Computed values

- amorphous InGaZnO4 with a low mass density of 5.24 g cm⁻³, Zn atom (neighbours O at 1.99, 2.00 and 2.03 Å; H at 1.73 Å; nearest metal Zn at 2.73 Å; 1.73 Å from the defect) at an O vacancy holding one H (charge +1; as H on metal; the missing O was bonded to 1 In, 1 Ga and 1 Zn; nearest metals In at 2.1 Å, Zn at 2.4 Å, Ga at 3.3 Å, In at 3.5 Å and Zn at 3.7 Å): r²SCAN ΔSCF (remark: not checked against measurements; a learned potential made the glass; includes a lasting rearrangement of the glass; without the cell's charged background, about 0.2 eV higher per unit of positive charge) core-level Zn 2p binding-energy shift (relative to its element's mean in the defect-free film) 0.28 eV